## GdLiP$_4$O$_{12}$ (space group C2/c, no. 15)
DFT-r2SCAN results
shortest P–O distance: 1.49 angstrom
shortest Li–O distance: 1.95 angstrom
shortest Gd–O distance: 2.32 angstrom

## GaAlSb2 (space group P-4m2)
r2SCAN+rVV10 results
energy above the convex hull: 4 meV per atom
energy of cohesion: 3.31 eV/atom
density: 4.90 g/cm^3
formation enthalpy with spin-orbit coupling: -0.217 eV/atom

## MgPd2Al5 (space group Immm)
DFT-r2SCAN results
Drude plasma frequency: 5.61 eV
rms electron group velocity at E$_F$: 7.66 ×10⁵ m/s
figure of merit ρ$_{0λ}$: 12.8 ×10⁻¹⁶ Ω m²
minimum plasma energy ħω_p: 4.88 eV
maximum plasma frequency: 6.34 eV
ρ × λ (best axis): 10.1 ×10⁻¹⁶ Ω m²

## RuNi$_3$Ca$_2$Si$_4$ (space group P-4m2, no. 115)
DFT-r2SCAN results
mean Bader charge on calcium atoms: 1.38 e
mean Bader charge on nickel atoms: -0.71 e
mean Bader charge on ruthenium atoms: -1.20 e
mean Bader charge on silicon atoms: 0.14 e

## ZnPt$_2$CoSc$_4$ (space group R-3m, no. 166)
DFT-r2SCAN results
total magnetic moment per atom: 0.0 Bohr magnetons per atom

## Ni$_{15}$NbGe$_4$ (space group P4/mmm, no. 123)
DFT-r2SCAN results
CIELAB lightness L*: 84
redness (a*): 1
CIELAB b*: 6
chroma C*: 6

## OsCoRbP$_2$ (space group I-4m2, no. 119)
DFT-HSE06 results
computed band gap in the presence of spin-orbit coupling: 0.00 eV

## C$_7$H$_6$N$_6$O$_6$ (space group P-1, no. 2)
DFT-r2SCAN results
r2SCAN-calculated gap in the absence of spin-orbit effects: 1.90 eV

## AuPd$_2$Ge$_4$ (space group R-3m, no. 166)
DFT-r2SCAN results
reflectivity for light of wavelength 450 nm: 64 %
reflectivity for light of wavelength 550 nm: 65 %
reflectivity for light of wavelength 633 nm: 61 %
reflectivity for light of wavelength 650 nm: 61 %

## K$_5$H$_3$F$_2$ (space group C2/m, no. 12)
DFT-r2SCAN results
CBM effective mass: 1.00 m_e

## SnZnCa$_2$O$_5$ (space group Cmc2$_1$, no. 36)
r2SCAN with spin–orbit coupling results
spin-splitting energy ΔE (VB): 0.00 meV
magnitude of the conduction-band spin splitting: 0.00 meV

## Sc2Co3Cu (space group R-3m)
DFT-r2SCAN results
shear modulus μ: 53.3 GPa
Young modulus: 141 GPa
Poisson's ratio: 0.32
density: 6.51 g/cm^3
bulk modulus B: 128 GPa
A^U: 0.89

## Sn$_4$In$_5$Mg (space group P4/mmm, no. 123)
DFT-r2SCAN results
interband contribution to ε$_2$ at 0.5 eV: 166
interband contribution to ε$_2$ at 0.75 eV: 100
interband contribution to ε$_2$ at 1 eV: 67
interband contribution to ε$_2$ at 1.25 eV: 46
interband contribution to ε$_2$ at 1.5 eV: 30
interband contribution to ε$_2$ at 2 eV: 17

## Ga$_3$Ru$_4$Ti (space group I4/mmm, no. 139)
DFT-r2SCAN results
mean Bader charge on titanium atoms: 1.49 e
mean Bader charge on ruthenium atoms: -0.71 e
mean Bader charge on gallium atoms: 0.44 e

## Al$_2$Fe$_2$YB (space group P4/mmm, no. 123)
DFT-r2SCAN results
bulk resistivity times mean free path along the axis where the product is largest: 24.4 ×10⁻¹⁶ Ω m²

## HoTlF$_6$ (space group R-3, no. 148)
DFT-r2SCAN results
shortest Ho–F distance: 2.16 angstrom
shortest Tl–F distance: 2.16 angstrom